First-principles data

| crystal | space group | case | theory | remark | result |
|---|---|---|---|---|---|
| ordered MoS₁.₅Se₀.₅ | - | 2D sheet | AM05 | doubtful | E_vac − E_CBM 3.9 eV |
| orthorhombic MgCd₃S₂Se₂ | Amm2 | - | revPBE+D3(BJ) | - | me* 0.14 m0 |
| tetragonal SrPbTi₂O₆ | P4/mmm | - | r²SCAN+rVV10 | doubtful | me* 0.66 m0 |
| monoclinic YScIn₄N₆ | Cm | - | rev-vdW-DF2 | doubtful: it includes the strain energy of another functional's geometry | formation energy -0.6 eV/atom |
| ScInO3 | P63/mmc | - | r2SCAN meta-GGA | - | lowest ω_opt(Γ) (< 0 if imaginary) 72.16 cm-1 |
| hexagonal VAl | P-6m2 | (0001) biaxial strain, ε = +1.5% | GGA-PBEsol | - | electronic DOS in a window of about ±0.2 eV centered on the Fermi energy 0.718 states/eV per atom; mean magnitude of the group velocity on the Fermi surface 3.610 10⁵ m/s; E_strain 6.354 meV per atom; mean in-plane stress σ∥ (positive = tensile) 4.803 GPa |
| α-titanium | P6₃/mmc | +2.25% strain along [0001], no Poisson relaxation | PET-OMAD-S (machine-learned potential) | - | lowest ω_opt(Γ) (< 0 if imaginary) 125.6 cm-1 |
| rhombohedral AgCu₇O₄ | R-3m | - | GGA-PBE | - | directionally averaged hole effective mass (harmonic mean) 0.493 m0 |